Computed values

Crystal  Symmetry  Case  Theory  Remark  Result
single Mo adatom on monolayer h-BN under 1.5% of biaxial tension  -  -  transition-state theory on PBEsol  the same calculation in r2SCAN+rVV10 missed its lab check on barriers; a barrier under about 0.01 eV isn't resolved; the program warned about an electronic state; the prefactor is assumed, and may be tenfold off; only a scale, as the barrier is under 3 kT  hopping rate per path in the easiest direction at 25 °C 5.5e+12 s⁻¹; hopping rate per path in the easiest direction at 100 °C 7.1e+12 s⁻¹; hopping rate per path in the easiest direction at 250 °C 1e+13 s⁻¹; hopping rate per path in the easiest direction at 400 °C 1.3e+13 s⁻¹
C  Fd-3m  As on C's site next to interstitial C, charge -1, Cs symmetry, local vibrational mode: the 2nd highest of 5 found about its light atoms  RPBE at r2SCAN's lattice  the defect has a further local mode, which wasn't calculated  harmonic vibrational wavenumber 1650 1/cm
the aqueous cleavage of the Si-O bond of Si(OH)3-OH by F⁻  -  4 further explicit waters, etchant at 1 mol/L, an alternative to the lowest path found, associative path  DLPNO-CCSD(T)/CBS//B3LYP-D4 plus ωB97M-V/SMD solvation  this method missed its lab check  Gibbs energy of activation at 25 °C taken as the largest increase from the reactants or any preceding minimum 79.0 kJ mol⁻¹
diamond cubic Si  -  pair made of Li in an interstitial position and a substitutional Au atom, charge 0, spin 1, about C3v symmetry, nucleus: Au with 4 Si at 2.36 to 2.45 Å and 1 Li at 2.48 Å, part of the defect and with the most spin  DD-PBE0 on HSE06 geometries  transition-metal guests' couplings missed their lab check; the ground state is unsure; the orbital term is left out, and may be large  A_iso(¹⁹⁷Au) -23.5 MHz; axial hyperfine constant b of the ¹⁹⁷Au nucleus (where A∥ = a + 2b) -7.66 MHz
Si4O5N2 on Si(001)  -  O atom (bonded to 2 Si at 1.64 to 1.70 Å with an angle of 152°; 2.5 Å from the defect's centre; 2.7 Å into the amorphous Si4O5N2 from the interface) at an O vacancy with added F (charge +1; 0.3 Å into the amorphous Si4O5N2 from the interface) in a stack  PBEsol ΔSCF on HSE06 geometries  atoms' shifts narrowly missed their lab check; one small model of the interface  O 1s chemical shift relative to the same atom in the absence of the defect 0.82 eV; initial-state term of ΔE_B(O 1s) relative to the same atom in the defect-free model 0.81 eV; core-hole screening contribution to the O 1s shift with respect to the same atom in the absence of the defect 0.01 eV
C-doped cubic BN (F-43m) with 6.25% of the B sites substituted (5.3×10²¹ cm⁻³)  -  periodic array of neutral dopants, at the undoped r2SCAN lattice, site symmetry 3m, no spin-orbit coupling  TASK on r2SCAN geometries  not checked against measurements  total magnetization per dopant atom 1 μB; local magnetic moment of C 0.48 μB; magnetic moment on the atoms neighboring C 0.09 μB
Ru  Fm-3m, No. 225  in tension along [211], other stresses relaxed  r2SCAN meta-GGA  past the first instability in r2SCAN  true stress at 20% tensile strain 47.6 GPa; true stress at 21.2% tensile strain 46.8 GPa; true stress at 22.5% tensile strain 44.5 GPa
4H-SiC  -  pair made of vanadium on the Si site and Ge on the Si site, 4H polytype, charge 0, spin 1/2, on the hexagonal site of Si and the quasi-cubic site of Si, about Cs symmetry, nucleus: Ge with 4 C at 1.95 to 1.97 Å, part of the defect, 3.14 Å from the atom with the most spin  PBEsol on HSE06 geometries  -  ⁷³Ge quadrupolar coupling constant -8.57 MHz; spin density integrated over the atom's Voronoi cell -0.001 electrons
gas-phase reaction SiHCl3 + PH3 → PH2SiCl3 + H2  -  -  r2SCAN-D4//ωB97X-D3(BJ)  -  ΔH of reaction at 298 K -16.8 kJ mol⁻¹
rutile TiO2  P4_2/mnm, No. 136  Cr on the Ti site, net spin 2 μB at charge 0 and 3 μB at charge -1  HISS  depends on the cell's size  offset ΔQ of the potential energy curve minima for charge states 0 and -1 2.20 amu^½ Å; largest single-atom relaxation between charge states 0 and -1 0.13 Å
MgZnO2(Pmc21):Ce_Mg 6.25%, 1.3×10²¹ cm⁻³  -  ordered alloy, periodic array of neutral dopants, at the undoped r2SCAN lattice, no spin-orbit coupling  LAK on r2SCAN geometries  not checked against measurements  dopant scattering strength for electrons 1.26 eV from the band edge at scattering vector 0.74 Å⁻¹, as rms matrix element times cell volume 54 eV Å³
SiBr2Cl(ads) → SiBr2(ads) + Cl(ads) on tetragonal MoSi2(110) (Mo/Si termination)  -  -  r2SCAN+rVV10//rev-vdW-DF2  not checked against measurements  reaction energy relative to isolated adsorbed species, without coadsorbate interactions -0.22 eV
bilayer of MoSiGeN4 (N-Ge-N-Mo-N-Si-N from the bottom) on MoSi2N4 in AbBcBbA BcCaCcB stacking  -  sites lettered from the bottom, anions in capitals, strained to a common lattice  optB86b-vdW  not checked against measurements  absolute VBM position (referenced to the vacuum above) -4.757 eV; conduction-band minimum (CBM) measured from the upper-surface vacuum level -3.899 eV
HCl* → Cl* + H* bond scission on Si-terminated TaSi2 (10-12) pre-covered with 9.2 Cl nm⁻²  -  1.53 nm² cell  optB88-vdW//rev-vdW-DF2  the same calculation in rev-vdW-DF2 missed its lab check on clean surfaces' barriers; the layer has a lower arrangement that the search missed; the surface itself rearranges; the layer rearranges into a higher form than its reference, and a lower one may exist; may include a further rebuilding of the surface; the layer is metastable  TS energy vs. gas-phase reactant 1.13 eV; change in transition-state energy from the clean surface, with both energies relative to the gas 1.29 eV
non-crystalline In-Zn oxide of metal composition In:Zn = 5:1  -  In atom (bonded to 6 O at 2.12 to 2.34 Å) (the 3rd highest in coupling of 3 such), defect-free, quenched sample 4  HSE06 on r2SCAN geometries  such values missed their lab check, which had only other elements; a learned potential made the glass; the sign means little, as η is near 1  nuclear quadrupole interaction constant C_Q(¹¹⁵In) -191 MHz
N-for-O substitution near the interface of a-SiO2 capping a-InGaZnO4 (model 2)  -  1.5 Å into the amorphous InGaZnO4 from interface 1  TASK  one site in one model; the glass itself may hold the carrier; the defect moves or rebonds away from this site; includes a wider rearrangement of the stack; a lower state of another sort isn't counted; an unsure charge correction; the same calculation in HSE06 missed its lab check  (+5/+4) charge transition level above the a-InGaZnO4 VBM 0.73 eV
α-cristobalite SiO2(101) with 4.9 single silanols per nm²  -  band of the twist of CH2 bonded to two C (mixed with the bend of CH bonded to two C and Ir; wag of CH2 bonded to two C; 5 modes per cell) at the reacting site after the step O-H* + Ir(EtCp)(cod) → O-Ir(cod)* + EtCpH (cod = 1,5-cyclooctadiene), 1.6 nm² cell  rev-vdW-DF2  not checked against measurements; the product may have lower forms  IR intensity per cell with the field normal to the surface 8.2 km/mol
InP (110) surface, otherwise clean  -  reaction CH3* + H* → CH4(g) (recombinative desorption) at two top atoms that face each other across a trough (In-CH3 and P-H), 1.47 nm² cell  r2SCAN+rVV10  -  zero-point vibrational energy correction to the barrier height -0.07 eV; ZPE(separated products) − ZPE(initial state) 0.04 eV
polar orthorhombic (Pca21) Hf0.5Zr0.5O2 with Ba on 6.25% of the cation sites and W on 6.25% of the cation sites  -  stress-free, one quasi-random Hf14Zr14Ba2W2O64 cell, single domain, axis 1 the long one and 3 along the polarization as counted from fluorite  r2SCAN+rVV10  -  e33^clamped-ion 0.59 C/m²; internal-strain term of e33 -2.93 C/m²; clamped-ion elastic constant C33 428 GPa
bare amorphous InGaZnO4  -  O atom (bonded to C; one of 5 alike) of intact adsorbed dicobalt hexacarbonyl tert-butylacetylene, coverage 0.86 per nm²  PBEsol ΔSCF on r2SCAN+rVV10 geometries  not checked against measurements; one small patch, and a learned potential made the glass; less sure, as electrons probably drifted into a level that the hole pulls down  core-level O 1s binding-energy shift (relative to O bonded to C in gaseous CCTBA) -0.21 eV
CdTe (F-43m) with Br on 6.25% of the Te sites (9.0×10²⁰ cm⁻³)  -  periodic array of neutral dopants, at the undoped r2SCAN+rVV10 lattice, no spin-orbit coupling  r2SCAN meta-GGA  the same calculation in HSE06 missed its lab check  calculated bandgap shift of the undoped host with the same number of added electrons and a uniform compensating background -0.020 eV
Si3Ge in the P-4m2 structure with 0.521% substitution of Si by Bi (1.9×10²⁰ cm⁻³)  -  ordered alloy, periodic array of neutral dopants, site beside 2 Si and 2 Ge, at the undoped r2SCAN lattice, site symmetry mm2, no spin-orbit coupling  LAK on r2SCAN geometries  not checked against measurements; another form is close in energy, and other methods may prefer it; the sampled k-points may miss some valleys  Fermi energy E_F above the conduction-band minimum (CBM) 0.181 eV
Pca2_1 Hf0.5Zr0.5O2 (001) slab in vacuum (6 cation layers)  -  polar axis c, Hf and Zr in alternate planes, 1×2 cell, with 2 × (OH⁻ added on the positive face and H⁺ added on the negative face), doped with 2 Nd for Hf and 1 O vacancy per 53 Å² cell, dopants in the outermost cation layer at the polarization's positive face  LDA on r2SCAN+rVV10 geometries  not checked against measurements; includes a lasting rearrangement of the host; sensitive to the arrangement of H  doping-induced shift of the vacuum level at the positive polar face relative to that at the negative polar face -0.37 eV
a shorted capacitor of polar (Pca21) Hf0.5Zr0.5O2 (001) between Ta-ended TaN(111) electrodes  -  8 cation planes thick, ordered alloy, rock-salt TaN strained to fit the film, abrupt single-domain model, polarization counted from cubic fluorite, with 1/2 O removed and 1/2 N added for each outermost cation at its top interface, polarized toward the top interface, at the interface that the polarization points toward  r2SCAN+rVV10  not checked against measurements; an electrode reconstructed; the film reconstructed here  areal density of O(film)–Ta(electrode) contacts 11.4 per nm²; length of the shortest contact between oxygen in the film and tantalum in the electrode 2.08 Å; mean interfacial bond length between film O and electrode Ta 2.15 Å; areal density of N(film)–Ta(electrode) contacts 11.4 per nm²; length of the shortest contact between nitrogen in the film and tantalum in the electrode 2.12 Å; mean interfacial bond length between film N and electrode Ta 2.21 Å